crystal & space group & case & theory & ionization potential [eV] & observed \\
\hline
CuGaBr4 & P2/m & sheet, 1 layer & PBEsol+D3(BJ) & 4.8 & - \\
Ag2Se & P212121 & (100) surface, 4.5 Å film & DFT (PBEsol) & 5.5 & - \\
zinc sulfide (ZnS) & No. 160 & (11-20) surface plane, 7.7 Å thick & DFT (PBE) & 6.2 & ZnS (phase not stated): ionisation energy 7.5 eV (photothreshold) \\
BiSbSe$_2$Te & No. 160 & two-dimensional structure, 1-layer & r²SCAN+D3(BJ) & 5.8 & - \\